DFT-PBEsol gives the (101) surface plane of Mg$_{2}$Rh$_{2}$Zn (P4/mbm) (t$_{film}$ = 13.2 Å) a surface energy γ of 1.72 J/m2.

rVV10 gives HfTiS$_{4}$ (C2/m) an atomic volume of 21.2 Å^3/atom.

rev-vdW-DF2 gives a two-dimensional structure of Sn$_{3}$Se$_{2}$S$_{4}$ (P-1) (N = 2 layers) a calculated smallest valence-to-conduction band gap at the same k-point of 1.121 eV.

DFT-PBEsol gives Ti$_{4}$Fe (I4/m) an atomic volume of 14.8 Å^3/atom.